First-principles data

crystal & functional & remark & calculated slab gap [eV] \\
\hline
a-SiO2/largely crystalline HfO2 stack with a dipole layer of 50% Gd/50% Sm oxide & r²SCAN with HSE06's opening & a learned potential made the glass; 4f levels left out & 4.927 \\
a-SiO2/largely crystalline HfO2 stack with a dipole layer of 75% Al/25% Gd oxide & r²SCAN with HSE06's opening & a learned potential made the glass; 4f levels left out & 4.996 \\
a-SiO2/largely crystalline HfO2 stack with a dipole layer of 75% Ti/25% Hg oxide & r²SCAN with HSE06's opening & a learned potential made the glass & 3.644 \\
a-SiO2/largely crystalline HfO2 stack with a dipole layer of 50% Dy/50% Pa oxide & r²SCAN with HSE06's opening & a learned potential made the glass; 4f levels left out & 4.234 \\
a-SiO2/largely crystalline HfO2 stack with a dipole layer of 75% Zr/25% Ce oxide & r²SCAN with HSE06's opening & a learned potential made the glass & 2.885 \\
a-SiO2/largely crystalline HfO2 stack with a dipole layer of 50% Ta/50% Y oxide & r²SCAN with HSE06's opening & a learned potential made the glass & 4.839 \\
a-SiO2/largely crystalline HfO2 stack with a dipole layer of 75% Ca/25% Mg oxide & r²SCAN with HSE06's opening & a learned potential made the glass & 4.939 \\
a-SiO2/largely crystalline HfO2 stack with a dipole layer of 75% Mg/25% Ga oxide & r²SCAN with HSE06's opening & a learned potential made the glass & 4.904 \\
a-SiO2/largely crystalline HfO2 stack with a dipole layer of 75% Al/25% P oxide & r²SCAN with HSE06's opening & a learned potential made the glass & 4.879 \\
amorphous SiO2/largely crystalline HfO2 with an oxide layer of 75% Zr and 25% Hg & r²SCAN with HSE06's opening & a learned potential made the glass & 3.809 \\
a-SiO2/largely crystalline HfO2 stack with a dipole layer of 75% Th/25% Mo oxide & r²SCAN with HSE06's opening & a learned potential made the glass & 3.650 \\
a-SiO2/largely crystalline HfO2 stack with a dipole layer of PoO_x, 3.6×10¹⁴ cations cm⁻² & r²SCAN with HSE06's opening & a learned potential made the glass; this method failed its lab check & 3.809 \\
a-SiO2/largely crystalline HfO2 stack with a dipole layer of 75% Po/25% In oxide & r²SCAN with HSE06's opening & a learned potential made the glass & 3.703 \\
a-SiO2/largely crystalline HfO2 stack with a dipole layer of 75% Th/25% Sr oxide & r²SCAN with HSE06's opening & a learned potential made the glass & 4.918 \\
a-SiO2/largely crystalline HfO2 stack with a dipole layer of 75% Ge/25% Be oxide & r²SCAN with HSE06's opening & a learned potential made the glass & 4.822 \\
a-SiO2/largely crystalline HfO2 stack with a dipole layer of 75% In/25% Ta oxide & r²SCAN with HSE06's opening & a learned potential made the glass & 4.050 \\
amorphous SiO2/largely crystalline HfO2 stack with an Mg–Sr oxide layer (50% Mg, 50% Sr) at a total cation areal density of 10.9×10¹⁴ cm⁻² & r²SCAN with HSE06's opening & a learned potential made the glass; this method failed its lab check & 4.651 \\
a-SiO2/largely crystalline HfO2 stack with a dipole layer of MoO_x, 10.9×10¹⁴ cations cm⁻² & r²SCAN with HSE06's opening & a learned potential made the glass; this method failed its lab check & 2.788 \\
a-SiO2/largely crystalline HfO2 stack with a dipole layer of 75% Nb/25% Ge oxide & r²SCAN with HSE06's opening & a learned potential made the glass & 4.210 \\
amorphous SiO2/largely crystalline HfO2 with an oxide layer of Lu & r²SCAN with HSE06's opening & a learned potential made the glass & 4.986 \\
a-SiO2/largely crystalline HfO2 stack with a dipole layer of 50% Tb/50% Ti oxide & r²SCAN with HSE06's opening & a learned potential made the glass; 4f levels left out & 4.400 \\
amorphous SiO2/largely crystalline HfO2 with an oxide layer of 50% Cs and 50% Gd & r²SCAN with HSE06's opening & a learned potential made the glass; 4f levels left out & 4.469 \\
a-SiO2/largely crystalline HfO2 stack with a dipole layer of 75% Ba/25% Ga oxide & r²SCAN with HSE06's opening & a learned potential made the glass & 4.658 \\
a-SiO2/largely crystalline HfO2 stack with a dipole layer of 50% Bi/50% Zr oxide & r²SCAN with HSE06's opening & a learned potential made the glass & 4.440 \\
a-SiO2/largely crystalline HfO2 stack with a dipole layer of 75% Li/25% Ba oxide & r²SCAN with HSE06's opening & a learned potential made the glass & 4.896 \\
a-SiO2/largely crystalline HfO2 stack with a dipole layer of 75% Ti/25% Yb oxide & r²SCAN with HSE06's opening & a learned potential made the glass; 4f levels left out & 4.110 \\
a-SiO2/largely crystalline HfO2 stack with a dipole layer of 75% Na/25% In oxide & r²SCAN with HSE06's opening & a learned potential made the glass & 4.231 \\
a-SiO2/largely crystalline HfO2 stack with a dipole layer of 75% Sn/25% W oxide & r²SCAN with HSE06's opening & a learned potential made the glass & 3.585 \\
amorphous SiO2/largely crystalline HfO2 with an oxide layer of 50% Dy and 50% Ta & r²SCAN with HSE06's opening & a learned potential made the glass; 4f levels left out & 4.818 \\
a-SiO2/largely crystalline HfO2 stack with a dipole layer of 50% Na/50% Ti oxide & r²SCAN with HSE06's opening & a learned potential made the glass & 4.309 \\
a-SiO2/largely crystalline HfO2 stack with a dipole layer of 75% Ta/25% Pr oxide & r²SCAN with HSE06's opening & a learned potential made the glass; 4f levels left out & 4.821 \\
a-SiO2/largely crystalline HfO2 stack with a dipole layer of 50% Al/50% Sc oxide & r²SCAN with HSE06's opening & a learned potential made the glass & 5.064 \\